Simulation summary

With DFT-r2SCAN, we obtain for the (110) surface of In2GeSTe2 [I4mm] (8.9 Å film) (remark: doubtful: the cell's symmetry or starting geometry may have kept it from a lower structure) a specific surface energy of 0.15 J/m². Calculations on the (001) surface of La₃In₂Ga₂ [C2/m] (7.8 Å film) with PET-OMAD-S (machine-learned potential) yield a specific surface energy of 0.73 J/m². With MACE-MPA-0 (machine-learned potential), we obtain for the (110) surface of Hf4ZrCo5 [P4/mmm] (4.4 Å film) a specific surface energy of 1.51 J/m². Calculations on the (10-10) surface of Fe3Co2Pt [P-3m1] (3.5 Å film) with DFT-PBEsol yield a specific surface energy of 2.40 J/m². Calculations on the (10-11) surface of Ir₂PdSn₄ [R-3m] (10.8 Å film) with DFT-r2SCAN yield a specific surface energy of 1.00 J/m². With vdW-DF2, we obtain for the (110) surface of YHf4Ru5 [P4/mmm] (9.1 Å film) (remark: doubtful: it includes the strain energy of another functional's geometry) a specific surface energy of 1.81 J/m². Calculations on the (001) surface of TaCo2B4 [Immm] (12.4 Å film) with DFT-HSE06 (remark: doubtful: it includes the strain energy of another functional's geometry) yield a specific surface energy of 3.07 J/m². Calculations on the (11-20) surface of Ti₄SiC₂As [P-6m2] (4.6 Å film) with SevenNet-l3i5 (machine-learned potential) yield a specific surface energy of 2.17 J/m².